According to rev-vdW-DF2, KBiZr2O6 (space group Pmm2) (remark: doubtful) has a directionally averaged hole effective mass (harmonic mean) of 1.831 m0. According to WC, Ge3Se2O4 (space group C2, No. 5) has a m_e* of 0.28 m0. At the vdW-DF-C09 level, scandium tantalate (ScTaO4) (space group Pc, No. 7) shows a computed VBM–CBM gap of 3.06 eV. At the PBEsol level, B3ScAl2N6 (space group P31m, No. 157) shows a density of 3.395 g/cm³, an average nearest-neighbor distance of 1.653 angstrom, an a of 5.074 angstrom, a unit-cell edge length c of 4.725 angstrom and a mean B-site bond distance (CN = 4) of 1.701 angstrom. At the PBE level, Ga2Al2As3Bi (space group Pm, No. 6) (+3% (001) biaxial strain) shows an a of 7.470 angstrom, a cell length b of 4.314 angstrom, a unit-cell edge length c of 7.210 angstrom, a density of 4.779 g/cm³, an average nearest-neighbor distance of 2.545 angstrom and a shortest Ga–X distance (X in the first shell) of 2.525 angstrom. According to PBE, cesium hexafluorobismuthate (CsBiF6) (space group R-3, No. 148) (strained +1.8% in shear between [1-100] and [0001]) (remark: doubtful: the differences between the cells may be largely numerical noise or rounding) has a m_e* of 1.34 m0. At the optB88-vdW level, SrVP2 (space group I4/mmm, No. 139) shows a DOS within ~0.2 eV of E_F of 0.584 states/eV per atom. According to r2SCAN+D3(BJ), Mo3ReS4Te4 (space group Pm) (+0.8% biaxial strain in the (001) plane) has a maximum distance from Re to its first-shell neighbors of 2.889 angstrom and a strain along the (001) plane normal of -0.712 %. At the PBE level, Nb3W3C5 (space group Cm, No. 8) (uniaxial [100] strain of +0.8%) shows an average volume per atom of 11.8 Å³/atom. At the PET-OMat-S (machine-learned potential) level, Pd3Ag3Sn2 (space group R-3m, No. 166) shows a lowest zone-center optical phonon frequency (negative if imaginary) of 39.82 cm^-1. According to MACE-MPA-0 (machine-learned potential), Sn3SSe5 (space group P3m1) (remark: doubtful: it includes the strain energy of another functional's geometry) has a formation enthalpy of -0.33 eV/atom. At the PBE level, Pt2CoVSi4 (space group Pm, No. 6) shows a DOS within ~0.2 eV of E_F of 0.555 states/eV per atom, a spin polarisation in the vicinity of the Fermi level of 34.20 % and a highest spin magnetic moment among all atomic sites of 0.925 Bohr magnetons.